First-principles data

formula; space group; case; method; remark; surface energy [J/m²]
β-Ag2Te (010) surface; -; film 8.8 angstroms in thickness; PET-MAD-S 1.6 (machine-learned potential); -; 0.26
orthorhombic PdNiSi2 (010) surface; No. 31; film 5.4 angstroms in thickness; MACE-MPA-0 (machine-learned potential); -; 1.54
cubic Pt3Hg (111) surface; No. 221; film 6.9 angstroms in thickness; r2SCAN meta-GGA; -; 1.15
cubic ZrOS (001) surface; -; film 8.5 angstroms in thickness; GGA-PBEsol; -; 1.49
orthorhombic InI (010) surface; No. 63; film 12.5 angstroms in thickness; GGA-PBEsol; -; 0.14
rhombohedral VTaC2 (10-10) surface; No. 166; film 3.5 angstroms in thickness; DFT-LDA; -; 3.24
Zn2SSe; P3m1; (11-20) surface, 9.9 Å film; DFT-LDA; -; 0.51
tetragonal ZrTa2C3 (001) surface; No. 139; film 13.5 angstroms in thickness; GGA-PBEsol; -; 1.88
Cd3Se2Te; P63mc; (10-10) surface, 3.8 Å film; PET-MAD-S 1.6 (machine-learned potential); -; 0.25
CsCrCl3; C2/m; (100) surface, 6.2 Å film; PBEsol+U; "not the ground state; doubtful: it includes the strain energy of another functional's geometry"; 0.11
orthorhombic VW2 (001) surface; No. 69; film 13.0 angstroms in thickness; GGA-PBEsol; -; 3.29
tetragonal NbP (110) surface; No. 109; film 8.2 angstroms in thickness; vdW-DF-C09; doubtful: it includes the strain energy of another functional's geometry; 2.69
orthorhombic Ir2Pd3 (001) surface; No. 71; film 13.6 angstroms in thickness; MACE-MPA-0 (machine-learned potential); -; 1.75
cubic Na3PS4 (001) surface; No. 217; film 6.9 angstroms in thickness; PET-OMat-S+D3(BJ) (machine-learned potential); -; 0.47
orthorhombic TiSnSe4 (110) surface; No. 74; film 10.4 angstroms in thickness; GGA-PBEsol; -; 0.28
rhombohedral ordered Cs0.5K0.5Br (11-20) surface; No. 166; film 9.9 angstroms in thickness; GGA-PBEsol; doubtful: it includes the strain energy of another functional's geometry; 0.19
trigonal FeCoPt (11-20) surface; No. 156; film 4.0 angstroms in thickness; CHGNet 0.3.0 (machine-learned potential); -; 1.42
α-Bi2O3; P21/c; (010) surface, 12.1 Å film; MACE-MPA-0 (machine-learned potential); -; 0.31
alpha-quartz GeO2; P3121; (0001) surface, 9.6 Å film; r2SCAN meta-GGA; doubtful: it includes the strain energy of another functional's geometry; 0.62
MgCu2O3; Pmmn; (100) surface, 4.1 Å film; MACE-MPA-0 (machine-learned potential); -; 0.83
B2 PdCu (110) surface; No. 221; film 6.4 angstroms in thickness; EAM (force field); -; 1.55
tetragonal CeCuSb2 (100) surface; No. 129; film 4.3 angstroms in thickness; PET-OMat-S (machine-learned potential); -; 0.59
NiAs-type CrTe (11-20) surface; -; film 8.1 angstroms in thickness; GGA-PBE; doubtful: it includes the strain energy of another functional's geometry; 0.47
α-MoSi2 (001) surface; -; film 15.7 angstroms in thickness; PET-OMat-S (machine-learned potential); -; 2.12
orthorhombic PtSn4 (110) surface; No. 68; film 8.3 angstroms in thickness; GGA-PBE; -; 0.52
IrCu2Al3; Cmmm; (100) surface, 6.3 Å film; PET-MAD-S 1.6 (machine-learned potential); -; 1.37
orthorhombic In3PAsSb (010) surface; No. 44; film 10.9 angstroms in thickness; GGA-PBE; doubtful: it includes the strain energy of another functional's geometry; 0.43
orthorhombic Nb3MoCo2 (110) surface; No. 42; film 8.5 angstroms in thickness; GGA-PBEsol; -; 2.96
rhombohedral CoNiSi4 (11-20) surface; No. 166; film 5.7 angstroms in thickness; GGA-PBE; -; 1.57
trigonal SnSeTe (11-20) surface; No. 156; film 6.2 angstroms in thickness; r2SCAN meta-GGA; doubtful: it includes the strain energy of another functional's geometry; 0.29
trigonal InGaAsSb (11-20) surface; No. 156; film 8.7 angstroms in thickness; GGA-PBE; -; 0.37
L10 CoPt (101) surface; No. 123; film 8.7 angstroms in thickness; GGA-PBE; -; 1.70